We ran HSE06 on the Cl–vacancy complex (Cl_C–V_Si) in 4H-SiC [P63mc, no. 186] (4H polytype, charge +1, spin 1, on the hexagonal site of Si and the quasi-cubic site of C, about Cs symmetry, nucleus: Cl with 3 Si at 2.26 to 2.29 Å, part of the defect, 3.05 Å from the atom with the most spin) (remark: the isotropic part lacks core polarization; in a test radical the isotropic part was over 25% off the all-electron value) and found that its ³⁵Cl principal hyperfine coupling constant of smallest magnitude is -9.38 MHz, its ³⁵Cl HFC tensor principal component (intermediate in magnitude) is -9.53 MHz and its ³⁵Cl A-tensor eigenvalue with the largest absolute value is -9.89 MHz.
When the Cl–vacancy complex (Cl_O–V_O) in monoclinic ZrO2 [P21/c, no. 14] (charge -2, spin 1/2, on the O site with 4 Zr at a mean 2.21 Å and the O site with 3 Zr at a mean 2.09 Å, about C1 symmetry, nucleus: Cl with 3 Zr at 2.41 to 2.59 Å and 3 O at 2.67 to 2.73 Å, part of the defect, 4.38 Å from the atom with the most spin) is calculated with HSE06 (remark: the isotropic part lacks core polarization; in a test radical the isotropic part was over 25% off the all-electron value), the ³⁵Cl principal hyperfine coupling constant of smallest magnitude is -0.12 MHz, the ³⁵Cl HFC tensor principal component (intermediate in magnitude) is 0.43 MHz and the ³⁵Cl A-tensor eigenvalue with the largest absolute value is 1.02 MHz.